DFT results

Formula  Space group  System  Functional  Result
Y3Bi2Se  No. 164  -  r²SCAN+rVV10  ρ 7.39 g/cc; E_hull (compound itself excluded from the hull) 18 meV/atom; E_coh per atom 4.89 eV per atom; DOS at the Fermi level 0.28 per eV per atom
Sc2Ge2O7  No. 227  -  r²SCAN+rVV10  ρ 5.23 g/cc; E_hull (compound itself excluded from the hull) -27 meV/atom; E_coh per atom 6.17 eV per atom
TmNi6Ge6  No. 71  -  r²SCAN  ρ 9.07 g/cc; E_hull (compound itself excluded from the hull) 58 meV/atom; DOS at the Fermi level 0.28 per eV per atom
TcIn  No. 129  -  r²SCAN+rVV10  ρ 9.62 g/cc; E_hull (compound itself excluded from the hull) 126 meV/atom; E_coh per atom 4.59 eV per atom; DOS at the Fermi level 0.72 per eV per atom
KGd2CuSe4  No. 63  -  r²SCAN  ρ 5.81 g/cc; E_hull (compound itself excluded from the hull) -21 meV/atom; E_coh per atom 4.60 eV per atom
Mg3Ag2Ga9  No. 71  -  r²SCAN  ρ 6.04 g/cc; E_hull (compound itself excluded from the hull) 48 meV/atom; E_coh per atom 2.66 eV per atom; DOS at the Fermi level 0.29 per eV per atom
Sr3Au  No. 63  -  r²SCAN  ρ 4.60 g/cc; E_hull (compound itself excluded from the hull) 12 meV/atom; E_coh per atom 2.64 eV per atom; DOS at the Fermi level 1.00 per eV per atom
Na4AgF5  No. 71  -  r²SCAN  ρ 3.83 g/cc; E_hull (compound itself excluded from the hull) 15 meV/atom; E_coh per atom 3.74 eV per atom
BaSrAuSi3  No. 69  -  r²SCAN  ρ 5.61 g/cc; E_hull (compound itself excluded from the hull) 6 meV/atom; E_coh per atom 4.21 eV per atom; DOS at the Fermi level 0.13 per eV per atom
K2Mg6Pb3  No. 189  -  r²SCAN  ρ 4.15 g/cc; E_hull (compound itself excluded from the hull) 79 meV/atom; E_coh per atom 1.99 eV per atom; DOS at the Fermi level 0.39 per eV per atom
Mg3Au2  No. 139  -  r²SCAN  ρ 8.56 g/cc; E_hull (compound itself excluded from the hull) 45 meV/atom; E_coh per atom 2.90 eV per atom; DOS at the Fermi level 0.27 per eV per atom
CaNb2Tc3  No. 123  -  PBEsol  ρ 8.41 g/cc; E_hull (compound itself excluded from the hull) 283 meV/atom; DOS at the Fermi level 1.36 per eV per atom
Mg3In2Se6  No. 146  -  r²SCAN+rVV10  ρ 4.24 g/cc; E_hull (compound itself excluded from the hull) 34 meV/atom; E_coh per atom 3.52 eV per atom
Ca2LaAuF8  No. 139  -  r²SCAN  ρ 5.31 g/cc; E_hull (compound itself excluded from the hull) 155 meV/atom; E_coh per atom 5.14 eV per atom
Th5As4Se  No. 71  -  r²SCAN  ρ 9.47 g/cc; E_hull (compound itself excluded from the hull) 2 meV/atom; E_coh per atom 6.01 eV per atom; DOS at the Fermi level 0.57 per eV per atom
RbCdInAs2  No. 156  spin polarization neglected  r²SCAN+rVV10  ρ 5.32 g/cc; E_coh per atom 2.67 eV per atom; DOS at the Fermi level 0.022 per eV per atom